freestanding (101)-oriented HfO2 thin film 8 cation layers thick, cut from the ferroelectric orthorhombic Pca2_1 phase, polar axis: c, biaxial strain: +3%, adsorbates per 39 Å² cell: 1 OH⁻ (positive face) + 1 H⁺ (negative face) / r2SCAN+rVV10 (remark: not checked against measurements; sensitive to the arrangement of H; the k-mesh can miss a band edge) / χ (bulk CBM, P⁺ surface) 2.84 eV / electron affinity (EA) based on the bulk conduction band edge, on the face with negative polarisation charge 1.08 eV
a free-standing (111) film of 2 cation layers cut from polar orthorhombic (Pca21) ZrO2, polar axis c, bare / r2SCAN+rVV10 (remark: not checked against measurements; the k-mesh can miss a band edge) / χ (bulk CBM, P⁺ surface) 2.69 eV / electron affinity (EA) based on the bulk conduction band edge, on the face with negative polarisation charge 3.04 eV
a free-standing (100) film of 6 cation layers cut from polar orthorhombic (Pca21) Hf0.5Zr0.5O2, polar axis c, Hf and Zr in alternate planes, at +1.5% biaxial strain, bare / r2SCAN+rVV10 (remark: not checked against measurements; it may have no barrier to the lower form; only metastable; the k-mesh can miss a band edge) / χ (bulk CBM, P⁺ surface) 3.36 eV / electron affinity (EA) based on the bulk conduction band edge, on the face with negative polarisation charge 3.53 eV